Simulation summary

compound, system, theory, result
"TS2 (aqueous Sn–O cleavage by HF2⁻, SnF3-OSn(OH)3 cluster model of SnO2)", "3 further explicit waters, etchant at 1 mol/L, a path on which the metal first binds the new group; at this point: Sn-F forms, Sn-O breaks and H transfer", ωB97M-V/SMD//B3LYP-D4, Wiberg bond order (WBO) of the tin–oxygen bond to the leaving group 0.45; partial charge on the central Sn from IAO population analysis 2.10 e; IAO atomic charge on the departing O atom -0.84 e; Wiberg bond order of the Sn–F bond being formed 0.17
"first intermediate in the aqueous cleavage of the Sn-O bond of Sn(OH)3-OZn(OH)(H2O)2 (a cluster model of an oxide of In, Ga, Zn or Sn, such as IGZO or ITO) by HF with H3O⁺", "3 further explicit waters, etchant at 1 mol/L, its parts already together, a path on which the metal first binds the new group; at this point: with the bond whole and a new group other than water on the metal", ωB97M-V/SMD//B3LYP-D4, Wiberg bond order (WBO) of the tin–oxygen bond to the leaving group 0.50
first intermediate in HF-induced Sn–O bond rupture in water for a Sn(OH)3–OSn(OH)3 cluster representing SnO2, "6 further explicit waters, etchant at 1 mol/L, a path on which the metal first binds the new group; at this point: with the bond whole and a new group other than water on the metal", ωB97M-V/SMD//B3LYP-D4, Wiberg bond order (WBO) of the tin–oxygen bond to the leaving group 0.40; partial charge on the central Sn from IAO population analysis 1.99 e; IAO atomic charge on the departing O atom -0.87 e; WBI of the newly formed Sn–F bond 0.46